Calculations on SrCa$_{5}$Zn$_{6}$ in Cmmm, #65 with PBEsol yield a volume of 24.2 Å³ per atom.